Simulation summary

We ran r2SCAN meta-GGA on Cu substituting for Sc in Sc4C3 (I-43d) (1 in 16) and found that its theoretical widest gap near the Fermi level is 0.480 eV and its theoretical gap between filled and empty levels is 0.000 eV.